Compound  Symmetry  Case  Functional  Remark  Surface energy γ [J m⁻²]
pilsenite (Bi4Te3)  R-3m  (11-20) surface, 4.4 Å film  SevenNet-l3i5 (machine-learned potential)  -  0.22
monoclinic CoSb2  P21/c  (001) surface, 8.6 Å film  DFT-LDA  doubtful  1.15
(112̄0) Al₃PAsSb surface  P3m1, no. 156  4.1 Å slab  DFT (PBE)  -  0.49
TaNbN2  P-6m2  (11-20) surface, 5.9 Å film  PET-OMAD-S (machine-learned potential)  -  2.90
(001) zinc metastannate surface  C2/m, no. 12  5.9 Å slab  MACE-MPA-0 (machine-learned potential)  -  0.66
(100) Y₂BiO₂ surface  I4/mmm, no. 139  5.8 Å slab  DFT-LDA  -  1.25
(001) CaBi₂ surface  Cmcm, no. 63  11.3 Å slab  DFT (PBEsol)  -  0.65
(001) GeSiN₂O surface  P2₁, no. 4  4.8 Å slab  DFT-LDA  doubtful: it includes the strain energy of another functional's geometry  1.67